DFT results

Within r2SCAN, orthorhombic RbY2CuS4 (rubidium yttrium copper sulfide) (Cmcm) (temp. 600 K) is found to have a frequency below which heat is carried (50%) of 46 cm-1 and a frequency below which heat is carried (90%) of 108 cm-1.
Within r2SCAN, hcp Al (P6_3/mmc) (temp. 300 K) is found to have a frequency below which heat is carried (50%) of 178 cm-1 and a frequency below which heat is carried (90%) of 254 cm-1.
CsLi2BS3 (Pnma) (at 300 K) was studied in r2SCAN, where its frequency below which heat is carried (50%) equals 44 cm-1 and its frequency below which heat is carried (90%) equals 265 cm-1.
monoclinic Ca2MgN2 (calcium magnesium nitride) (P2_1/c) (temp. 300 K) was studied in r2SCAN, where its frequency below which heat is carried (50%) equals 67 cm-1 and its frequency below which heat is carried (90%) equals 178 cm-1.
rhombohedral CoIn2GeO6 (R3) (temp. 300 K) was studied in r2SCAN+U, where its frequency below which heat is carried (50%) equals 61 cm-1 and its frequency below which heat is carried (90%) equals 146 cm-1.
Within r2SCAN+rVV10, orthorhombic Ba2GeSe4 (Ama2) (temp. 300 K) is found to have a frequency below which heat is carried (50%) of 23 cm-1 and a frequency below which heat is carried (90%) of 95 cm-1.
Within r2SCAN, Gd4Zr3O12 (P-1) (at 300 K) is found to have a frequency below which heat is carried (50%) of 55 cm-1 and a frequency below which heat is carried (90%) of 146 cm-1.
rhombohedral graphite (C) (temp. 300 K) was studied in r2SCAN+rVV10 (remark: Its ground state's k-mesh showed a gap that its calculated bands lack, so these runs had an insulator's smearing and k-points, and their numbers may be far off), where its frequency below which heat is carried (50%) equals 335 cm-1 and its frequency below which heat is carried (90%) equals 732 cm-1.
Within r2SCAN, monoclinic Cu2Ge3O8 (C2/m) (temp. 600 K) is found to have a frequency below which heat is carried (50%) of 76 cm-1 and a frequency below which heat is carried (90%) of 229 cm-1.
Within r2SCAN, monoclinic Tm2OS2 (P2_1/c) (temp. 600 K) is found to have a frequency below which heat is carried (50%) of 43 cm-1 and a frequency below which heat is carried (90%) of 134 cm-1.
Within r2SCAN+U, monoclinic HfMoO4 (hafnium molybdenum oxide) (C2/m) (temp. 600 K) is found to have a frequency below which heat is carried (50%) of 88 cm-1 and a frequency below which heat is carried (90%) of 262 cm-1.
KBiSe2 (R-3m) (at 300 K) was studied in r2SCAN+rVV10, where its frequency below which heat is carried (50%) equals 51 cm-1 and its frequency below which heat is carried (90%) equals 123 cm-1.
Within r2SCAN+rVV10, orthorhombic Sr2SiSe4 (Ama2) (temp. 300 K) is found to have a frequency below which heat is carried (50%) of 33 cm-1 and a frequency below which heat is carried (90%) of 149 cm-1.
Within r2SCAN+U, layered LiCoO2 (R-3m) (at 600 K) is found to have a frequency below which heat is carried (50%) of 198 cm-1 and a frequency below which heat is carried (90%) of 335 cm-1.
Within r2SCAN+rVV10, tetragonal Ba6Zn6ZrS14 (barium zinc zirconium sulfide) (I4/mcm) (temp. 600 K) is found to have a frequency below which heat is carried (50%) of 36 cm-1 and a frequency below which heat is carried (90%) of 245 cm-1.
Within r2SCAN, rhombohedral CaY2ZrO6 (calcium yttrium zirconium oxide) (R3) (temp. 300 K) is found to have a frequency below which heat is carried (50%) of 63 cm-1 and a frequency below which heat is carried (90%) of 157 cm-1.
hexagonal InTe (indium telluride) (P-6m2) (temp. 300 K) was studied in r2SCAN+rVV10, where its frequency below which heat is carried (50%) equals 31 cm-1 and its frequency below which heat is carried (90%) equals 57 cm-1.
cubic RhSbSe (P2_13) (temp. 300 K) was studied in r2SCAN, where its frequency below which heat is carried (50%) equals 67 cm-1 and its frequency below which heat is carried (90%) equals 148 cm-1.
Within r2SCAN, tetragonal PrBi2O4I (P4/mmm) (temp. 300 K) is found to have a frequency below which heat is carried (50%) of 61 cm-1 and a frequency below which heat is carried (90%) of 181 cm-1.
orthorhombic FeGeOS (Pca2_1) (temp. 300 K) was studied in r2SCAN, where its frequency below which heat is carried (50%) equals 41 cm-1 and its frequency below which heat is carried (90%) equals 126 cm-1.
As2O5 (P41212) (at 300 K) was studied in r2SCAN, where its frequency below which heat is carried (50%) equals 84 cm-1 and its frequency below which heat is carried (90%) equals 193 cm-1.
WMoSe3S (P3m1) (at 300 K) was studied in r2SCAN+rVV10, where its frequency below which heat is carried (50%) equals 76 cm-1 and its frequency below which heat is carried (90%) equals 126 cm-1.
Within r2SCAN, tetragonal Hf2ZrPt4Sb4 (hafnium zirconium platinum antimonide) (I-42m) (temp. 600 K) is found to have a frequency below which heat is carried (50%) of 40 cm-1 and a frequency below which heat is carried (90%) of 90 cm-1.
orthorhombic YMgScSe4 (yttrium magnesium scandium selenide) (Imma) (temp. 600 K) was studied in r2SCAN+rVV10, where its frequency below which heat is carried (50%) equals 35 cm-1 and its frequency below which heat is carried (90%) equals 99 cm-1.
Within r2SCAN+U, orthorhombic MnAl2O4 (manganese aluminum oxide) (Imma) (temp. 600 K) is found to have a frequency below which heat is carried (50%) of 96 cm-1 and a frequency below which heat is carried (90%) of 359 cm-1.
Within r2SCAN, D03 Fe3Si (temp. 300 K) is found to have a frequency below which heat is carried (50%) of 145 cm-1 and a frequency below which heat is carried (90%) of 270 cm-1.
Within r2SCAN, cubic Ba2BiAlO6 (barium bismuth aluminum oxide) (Fm-3m) (temp. 600 K) is found to have a frequency below which heat is carried (50%) of 77 cm-1 and a frequency below which heat is carried (90%) of 291 cm-1.
trigonal Bi4In2S9 (bismuth indium sulfide) (P-3c1) (temp. 300 K) was studied in r2SCAN+rVV10, where its frequency below which heat is carried (50%) equals 26 cm-1 and its frequency below which heat is carried (90%) equals 102 cm-1.
Within r2SCAN, orthorhombic SrCaZnAsP (Cmc2_1) (temp. 600 K) is found to have a frequency below which heat is carried (50%) of 50 cm-1 and a frequency below which heat is carried (90%) of 153 cm-1.
Within r2SCAN, Cu2GaAlSe4 (I-42m) (at 600 K) is found to have a frequency below which heat is carried (50%) of 31 cm-1 and a frequency below which heat is carried (90%) of 81 cm-1.
Within r2SCAN, Ruddlesden-Popper SrSm2Al2O7 (temp. 600 K) is found to have a frequency below which heat is carried (50%) of 96 cm-1 and a frequency below which heat is carried (90%) of 500 cm-1.
Within r2SCAN, tetragonal Zn2SnGeN4 (I-4) (temp. 300 K) is found to have a frequency below which heat is carried (50%) of 70 cm-1 and a frequency below which heat is carried (90%) of 132 cm-1.